DFT results

crystal	symmetry	system	theory	remark	γ_surf [J m-2]	experimental value
hexagonal ordered Ta₀.₅Nb₀.₅C	No. 187	(11-20)-oriented surface, 7.4 Å film	PBEsol	doubtful: it includes the strain energy of another functional's geometry	2.6	-
cubic Ag₂O	No. 224	(111)-oriented surface, 10.9 Å film	revPBE	-	0.5	-
tetragonal ordered Rb₀.₅Na₀.₅F	No. 123	(110)-oriented surface, 10.6 Å film	LDA	-	0.1	-
orthorhombic Y₂Ni₂Ge	No. 71	(100)-oriented surface, 4.1 Å film	r2SCAN	-	1.4	-
orthorhombic Ni₃Sn₂	-	(100)-oriented surface, 3.5 Å film	PBEsol	-	1.5	-
tetragonal Hf₃Ge₂	No. 127	(100)-oriented surface, 10.8 Å film	PET-OMat-S (machine-learned potential)	-	2.1	-
CsCl-type LiPd	No. 221	(110)-oriented surface, 10.4 Å film	revPBE	-	0.9	-
trigonal Al₂NP	No. 156	(11-20)-oriented surface, 6.9 Å film	r2SCAN	-	0.5	-
rhombohedral FePd	No. 166	(11-20)-oriented surface, 8.2 Å film	MEAM (force field)	-	2.0	-
cubic In	No. 229	(111)-oriented surface, 10.7 Å film	PBEsol	-	0.5	In (I4/mmm): mean surface energy = 0.63 J/m² (generally measured just below melting point)
trigonal BiYO₃	No. 156	(11-20)-oriented surface, 7.5 Å film	PBE	-	0.4	-
MnP-type NiSi	-	(001)-oriented surface, 11.0 Å film	AM05	doubtful: it includes the strain energy of another functional's geometry	2.3	-
wurtzite HgTe	P63mc	(10-10) surface, 8.0 Å film	PBE	doubtful: it includes the strain energy of another functional's geometry	0.1	-
monoclinic CuF₂	No. 14	(010)-oriented surface, 11.6 Å film	PBE	doubtful: it includes the strain energy of another functional's geometry	0.3	-
cubic Ni₂CuZn	No. 225	(110)-oriented surface, 8.1 Å film	PBEsol	doubtful: it includes the strain energy of another functional's geometry	2.0	-
Ni2Cu5	C2/m	(100) surface, 12.3 Å film	r2SCAN	-	2.0	-
orthorhombic WMo₂	No. 63	(001)-oriented surface, 11.1 Å film	r2SCAN	doubtful: it includes the strain energy of another functional's geometry	3.2	-
monoclinic YNbO₄	No. 13	(001)-oriented surface, 7.9 Å film	LDA	doubtful: it includes the strain energy of another functional's geometry	1.4	-
orthorhombic In₂AlP₃	No. 44	(010)-oriented surface, 12.2 Å film	PBE+D3(BJ)	doubtful: it includes the strain energy of another functional's geometry	0.9	-
trigonal PdAuSn₂	No. 164	(11-20)-oriented surface, 6.2 Å film	PBEsol	-	1.0	-
monoclinic IrPtSi₂	No. 11	(010)-oriented surface, 7.1 Å film	SevenNet-l3i5 (machine-learned potential)	-	1.4	-
wurtzite CdSe	-	(10-10)-oriented surface, 11.2 Å film	optB88-vdW	doubtful: it includes the strain energy of another functional's geometry	0.4	-
orthorhombic Ti₃MoCN	No. 44	(010)-oriented surface, 8.4 Å film	PET-OMat-S (machine-learned potential)	-	1.8	-
D019 Fe3Ga	P63/mmc	(0001) surface, 6.2 Å film	SevenNet-l3i5 (machine-learned potential)	-	1.7	-